Calculated properties

formula  case  method  remark  ionization potential (IP) [eV]
Sb2SeTe2  two-dimensional (2D) nanosheet  DFT-LDA  doubtful  5.6